Simulation summary

Ge(100) (2×1) reconstructed surface with every dimer atom capped by one H, reaction Ge2H6 → GeH3* + GeH3*, cell footprint 1.28 nm²
functional: r2SCAN+rVV10
Ge-Ge distance at the transition state (a bond that the reaction forms, shorter of two): 2.92 Å
Ge-Ge distance at the transition state (a bond that the reaction forms, longer of two): 2.95 Å
Ge-Ge separation in the transition state, bond broken in the reaction: 2.47 Å
TS imaginary frequency (lower bound): 249 cm-1